First-principles data

When an O atom (in C6H20HfN3O3Sn; bonded to H, Sn and Hf) of the adsorbed product of the step Sn-O-H* + Hf(NMe2)4 → Sn-O-Hf(NMe2)3* + HNMe2 (earlier: SnCl4 binds at O-H and loses Cl as HCl, then H2O replaces the grafted group's Cl with OH, releasing HCl (three times)) on α-cristobalite SiO2(101) with 4.9 Q³ silanols/nm² (surface coverage 0.61 nm⁻²) is calculated with HSE06 ΔSCF on r²SCAN+rVV10 geometries (remark: its lab check passed, but had no case like this; the product may have lower forms), the oxygen 1s ionisation energy referred to the adsorbate-free surface's vacuum level after calibration against a single measured line is 537.72 eV and the XPS chemical shift of O 1s from the substrate component is -0.23 eV.
When an O atom (bonded to 2 In and 1 Zn at 1.90 to 2.09 Å) in a-InGaZnO4 (low density, 4.75 g/cc) (defect-free, melt-quenched sample 8) is calculated with HSE06 on r²SCAN geometries (remark: such values missed their lab check; a learned potential made the glass), the ¹⁷O QCC (C_Q) is 4.83 MHz.
When a Cl atom (in Cl3MoO; bonded to Mo, and to 2 Ru of the surface; one of 2 alike) of the adsorbed product of the step MoOCl4 → MoOCl3* + Cl* on uncovered (0001) face of ruthenium (surface coverage 0.99 nm⁻²) is calculated with RPBE ΔSCF on r²SCAN+rVV10 geometries (remark: not checked against measurements; the product may have lower forms), the Cl 2p3/2 XPS chemical shift referenced to Cl bonded to Mo in the free MoOCl4 molecule after addition of the adsorbate-free surface's work function is -2.11 eV.
We ran r²SCAN+rVV10 on the CF2/m-HfO2(-111) adsorption system, fluorinated surface with 18.3 fluorine atoms/nm² (associative (non-dissociative) adsorption at 0.76 nm⁻²) (remark: the surface is metastable, as it has a lower form) and found that its adsorbate charge state from Bader charge analysis (net charge, electron gain negative) is 0.08 e and its vacuum level shift upon adsorption is -0.35 eV.
We ran transition-state theory on rev-vdW-DF2//r²SCAN+rVV10 on MoCl5 adsorbed on a full inhibitor layer of 1,3-dimethylimidazol-2-ylidene (bound by IMe → C5H7N2* + ½ H2; 2.6 per nm²) on bare Mo(110) (1.54 nm² cell) (remark: not checked against measurements; with estimated vibrations) and found that its Arrhenius activation energy for molecular desorption (400 °C) is 2.63 eV, its log10 of the rate constant for non-dissociative desorption in s⁻¹ at 250 °C is -7.3, its log10 of the rate constant for non-dissociative desorption in s⁻¹ at 400 °C is -1.6 and its log10 of the rate constant for non-dissociative desorption in s⁻¹ at 550 °C is 2.0.